PBEsol predicts that cobalt disilicide (CoSi2) (#139) (under +1% of biaxial strain in the (001) plane) has a lattice constant a of 3.804 Å and a c-axis length of 5.238 Å. rev-vdW-DF2 predicts that Rh_{Pt} in Sn2PtS5Se (#156) (1 in 4) has a lattice constant a of 3.684 Å, a c-axis length of 16.45 Å, a mean dopant-site bond length (CN = 6) of 2.398 Å and a volumetric strain based on volume per atom of -1.811 %. PBEsol gives In substituting for Cd in CdHgSeTe (R3m) (1 in 7) a lattice constant a of 4.493 Å, a c-axis length of 21.82 Å, a mean dopant-site bond length (CN = 4) of 2.754 Å and a volumetric strain based on volume per atom of 1.165 %. In the lab, unstrained CaFCl (PbFCl type, P4/nmm) shows a = 3.894, c = 6.818 Å (single crystal, X-ray diffraction). LDA predicts that CaFCl (#129) (under +0.75% of biaxial strain in the (001) plane) has a lattice constant a of 3.808 Å and a c-axis length of 6.589 Å. PBE predicts that Br_{Te} in BaCd2CTe (#156) (1 in 6) has a lattice constant a of 4.360 Å, a c-axis length of 8.118 Å, a mean dopant-site bond length (CN = 7) of 3.403 Å and a volumetric strain based on volume per atom of 0.439 %. PBE gives Hf_{Nb} in NbNiSi (niobium nickel silicide) (#216) (1 in 8) a lattice constant a of 5.683 Å, a mean dopant-site bond length (CN = 4) of 2.487 Å and a volumetric strain based on volume per atom of 0.678 %. PBE predicts that Ga5AlSiAs5 (#146) (far pair) has a lattice constant a of 6.977 Å, a c-axis length of 40.21 Å and a shortest Si–Si distance of 7.819 Å. PBEsol predicts that a (0001) surface slab of ReFe3 intermetallic (about 10 Å thick ({0001} on the underlying hexagonal axes)) (remark: doubtful) has a lattice constant a of 5.028 Å, a mean nearest-neighbour distance of 2.411 Å and a height difference Δz between the highest and lowest atoms of 7.891 Å.